Crystal & Symmetry & Theory & Result \\
\hline
ZnBeO2 & I-42d & HSE06 & complexity factor of the electrons in HSE06 1; electron mass in HSE06, in the lightest direction 0.39 mₑ; electron mass in HSE06, in the heaviest direction 0.42 mₑ; least vertical distance from the electrons' band to the next, near its edge, in HSE06 2.76 eV; assured complexity factor of the electrons in HSE06 1; assured density-of-states mass of the electrons in HSE06 0.39 mₑ \\
Ag2HgGeTe3S & Cm & HSE06 & complexity factor of the electrons in HSE06 0.9; electron mass in HSE06, in the lightest direction 0.12 mₑ; electron mass in HSE06, in the heaviest direction 0.26 mₑ; least vertical distance from the electrons' band to the next, near its edge, in HSE06 1.22 eV; assured complexity factor of the electrons in HSE06 0.9; assured density-of-states mass of the electrons in HSE06 0.15 mₑ \\
ZnGeO$_3$ ilmenite & - & HSE06 & complexity factor of the electrons in HSE06 1; electron mass in HSE06, in the lightest direction 0.27 mₑ; electron mass in HSE06, in the heaviest direction 0.29 mₑ; assured complexity factor of the electrons in HSE06 1; assured density-of-states mass of the electrons in HSE06 0.27 mₑ; least vertical distance from the electrons' band to the next, near its edge, in HSE06, up to 5 eV 3.77 eV \\
AlGeTe & R-3m & HSE06 & complexity factor of the electrons in HSE06 1.4; electron mass in HSE06, in the lightest direction 0.08 mₑ; electron mass in HSE06, in the heaviest direction 0.52 mₑ; least vertical distance from the electrons' band to the next, near its edge, in HSE06 0.46 eV; assured complexity factor of the electrons in HSE06 1.4; assured density-of-states mass of the electrons in HSE06 0.13 mₑ \\
AuGeAs & C2 & HSE06 & complexity factor of the electrons in HSE06 3.4; electron mass in HSE06, in the lightest direction 0.10 mₑ; electron mass in HSE06, in the heaviest direction 0.39 mₑ; least vertical distance from the electrons' band to the next, near its edge, in HSE06 0.46 eV; assured complexity factor of the electrons in HSE06 3.4; assured density-of-states mass of the electrons in HSE06 0.34 mₑ \\
orthorhombic MgGeN$_2$ & - & HSE06 & complexity factor of the electrons in HSE06 1; electron mass in HSE06, in the lightest direction 0.26 mₑ; electron mass in HSE06, in the heaviest direction 0.28 mₑ; least vertical distance from the electrons' band to the next, near its edge, in HSE06 2.31 eV; assured complexity factor of the electrons in HSE06 1; assured density-of-states mass of the electrons in HSE06 0.26 mₑ \\
LaCuTeS & P21/c & HSE06 & complexity factor of the electrons in HSE06 1.4; electron mass in HSE06, in the lightest direction 0.21 mₑ; electron mass in HSE06, in the heaviest direction 1.65 mₑ; least vertical distance from the electrons' band to the next, near its edge, in HSE06 1.23 eV; assured complexity factor of the electrons in HSE06 1.4; assured density-of-states mass of the electrons in HSE06 0.52 mₑ \\
orthorhombic Bi$_3$B$_5$O$_{12}$ & Pnma & HSE06 & complexity factor of the electrons in HSE06 1.8; electron mass in HSE06, in the lightest direction 1.40 mₑ; least vertical distance from the electrons' band to the next, near its edge, in HSE06 0.00 eV; assured complexity factor of the electrons in HSE06 1.8; assured density-of-states mass of the electrons in HSE06 3.61 mₑ; least vertical distance from the electrons' band to the next, near its edge, in HSE06, up to 5 eV 0.00 eV \\